Computed values

With rev-vdW-DF2, we obtain for Ag2 Cd1 Ir4 Mg5 (I4/mmm) (remark: doubtful: it includes the strain energy of another functional's geometry) an E$_{mix}$ (ref. Mg$_{3}$Ir$_{2}$Ag and Cd$_{3}$Ir$_{2}$Ag, both P4/mmm) of 17.98 meV atom⁻¹.

With DFT-LDA, we obtain for MgCd2Ir2Ag (I4mm) (remark: doubtful: it includes the strain energy of another functional's geometry) an E$_{mix}$ (ref. Mg$_{3}$Ir$_{2}$Ag and Cd$_{3}$Ir$_{2}$Ag, both P4/mmm) of -6.699 meV atom⁻¹.